Crystal	Space group	Case	Functional	Remark	Density of states within about 0.4 eV of the Fermi energy [states/eV per atom]
Cr1 O2 Sn1	P6$_{3}$/mmc	-	PBEsol+U	doubtful	0.127
WP2	Cmc21	Na substituting for W, 1 in 12	SOGGA	-	0.239